First-principles data

V₂B₃ in Cmcm, (131) face by r2SCAN → surface energy 2.82 J/m^2
GaIr₂O₆ in P-42₁m by r2SCAN → magnetic moment per atom 0.00 Bohr magnetons per atom
B2 RhGa in Pm-3m by r2SCAN+rVV10 → density 10.69 g/cm3, formation energy with respect to competing phases -68 meV/atom, cohesive energy of the solid 5.17 eV/atom, total DOS at the Fermi energy 0.29 per eV per atom
Au₈Sc₇VS₁₆ in C2/m by r2SCANh → cell volume per atom 22.3 Å3/atom
MnSbSe₄ in C2/m by optB86b-vdW (remark: the magnetic order is undecided) → max. atomic moment 2.73 Bohr magnetons, μ_0M_s 0.20 T, magnitude of the spin polarization at the Fermi level 17 %, energy gain of the FM state over the most stable alternative spin configuration 1 meV per magnetic atom
ordered Hf₀.₇₅Zr₂.₂₅O in R32, (10-10) face by r2SCAN → electron work function 3.13 eV
NbCoSi in Pnma by r2SCAN, from the Fermi surface → average unscreened plasma frequency 1.60 eV
Bi3GaS6 in Cmc21 by r2SCAN+rVV10 → density 6.05 g/cm3, formation energy with respect to competing phases 34 meV/atom, cohesive energy of the solid 3.42 eV/atom
AgMg₂GaTe₄ in I-42m by r2SCAN+rVV10 → elongation of the equilibrium crystal habit 1.02, flatness of the crystal's equilibrium form 1, fraction of the Wulff shape covered by the predominant {hkl} family 57 %, Wulff-averaged surface energy 0.45 J/m^2, formation energy E_f of 5 nm NPs -0.534 eV/atom, sphericity of the equilibrium crystal shape 0.92
fcc Pt, (111) face, sites: 1 by RPA, on RPBE's structures → sulfur adsorption energy in the random phase approximation -1.91 eV
Th₃Ni₃Sn₄ in I-43d by r2SCAN → cell volume per atom 22.6 Å3/atom
B2 YMg by r2SCAN → mean energy for a set of vacant lattice sites 1.65 eV
EuBe₂N₂ in I4/mcm by r2SCAN+rVV10 → bulk modulus K 122 GPa
Zn₂Mn₃O₈ in C2/m by r2SCAN → magnetic moment per atom 0.00 Bohr magnetons per atom
VAl in Cmmm by r2SCAN → elongation of the equilibrium crystal habit 1.18, flatness of the crystal's equilibrium form 1.01, fraction of the Wulff shape covered by the predominant {hkl} family 69 %, Wulff-averaged surface energy 1.708 J/m^2, formation energy E_f of 5 nm NPs -0.108 eV/atom, sphericity of the equilibrium crystal shape 0.92
ordered Mg₀.₇₅Zn₀.₂₅Se in P-43m by HSE06 → calculated lowest direct bandgap 3.17 eV, density 3.69 g/cm3, formation energy with respect to competing phases 14 meV/atom
Au7ZnAl2 in I4/mmm by r2SCAN → E_f -0.23 eV/atom
Pd4Cu5Al in P4/mmm by r2SCAN → shear modulus of elasticity 37 GPa, Young's modulus 104 GPa
Hf₅ZrN₆ in P-3m1 by r2SCAN → E_f -1.80 eV/atom
Sr₅Ti₅O₁₃ in P-1 by r2SCAN → density 4.89 g/cm3, formation energy with respect to competing phases 57 meV/atom, cohesive energy of the solid 6.24 eV/atom, total DOS at the Fermi energy 0.20 per eV per atom
Ir₃Al in Imm2 by r2SCAN → energy cost of the most favourable interchange of two atoms of different species 0.57 eV
Sr7CaAl16Si16O64 in P-3 by r2SCAN → E_f -3.26 eV/atom
BiCuS in Pnma, (001) surface by r2SCAN → surface energy 0.32 J/m^2
Si53C in F-43m by HSE06 → E_f 0.03 eV/atom